Simulation summary

[LAK on r2SCAN geometries] amorphous InGaZnO4, In atom (bonded to 5 O; to 6 O without the defect; 2.37 Å from the defect) at an O vacancy (charge 0; the missing O was bonded to 1 In, 2 Ga and 1 Zn; nearest metals Ga at 1.5 Å, Ga at 1.7 Å, Zn at 2.2 Å, In at 2.4 Å and Ga at 3.5 Å) (remark: such values missed their lab check, which had only other elements; a learned potential made the glass; the sign means little, as η is near 1): ¹¹⁵In C_Q = -250 MHz
[HSE06 on r2SCAN geometries] amorphous indium gallium oxide with an atomic In:Ga ratio of 3:1, In atom (bonded to 5 O; 3.69 Å from the defect) at an O vacancy holding one H (charge +1; as H on metal; the missing O was bonded to 2 In and 2 Ga; nearest metals Ga at 2.0 Å, In at 2.1 Å, Ga at 2.3 Å, In at 2.7 Å and Ga at 3.3 Å) (remark: such values missed their lab check, which had only other elements; a learned potential made the glass; the sign means little, as η is near 1): ¹¹⁵In C_Q = 224 MHz
[LAK on r2SCAN geometries] non-crystalline In–Ga–Zn oxide with [In]:[Ga]:[Zn] = 4:2:3, In atom (bonded to 5 O at 2.08 to 2.17 Å), defect-free, quenched sample 4 (remark: such values missed their lab check, which had only other elements; a learned potential made the glass; the sign means little, as η is near 1): ¹¹⁵In C_Q = -230 MHz
[LAK on r2SCAN geometries] In₂O₃ in the amorphous state, In atom (bonded to 6 O; 3.54 Å from the defect) at interstitial H (charge +1; as a hydroxyl; nearest metals In at 2.6 Å, In at 2.6 Å, In at 2.6 Å, In at 3.1 Å and In at 3.5 Å) (remark: such values missed their lab check, which had only other elements; a learned potential made the glass): ¹¹⁵In C_Q = 135 MHz
[HSE06 on r2SCAN geometries] non-crystalline In–Ga–Zn oxide with [In]:[Ga]:[Zn] = 10:1:1, In atom (bonded to 5 O; 3.37 Å from the defect) at an O vacancy (charge +2; the missing O was bonded to 4 In; nearest metals In at 2.3 Å, In at 2.4 Å, In at 2.4 Å, In at 2.8 Å and In at 3.4 Å) (remark: such values missed their lab check, which had only other elements; a learned potential made the glass; the sign means little, as η is near 1): ¹¹⁵In C_Q = 161 MHz
[HSE06 on r2SCAN geometries] amorphous indium zinc oxide with an atomic In:Zn ratio of 1:3, In atom (bonded to 6 O; 3.51 Å from the defect) at interstitial H (charge -1; as H on metal; nearest metals In at 2.0 Å, In at 2.1 Å, Zn at 2.4 Å, Zn at 2.6 Å and Zn at 2.7 Å) (remark: such values missed their lab check, which had only other elements; a learned potential made the glass; usually not the lowest form at this charge): ¹¹⁵In C_Q = 163 MHz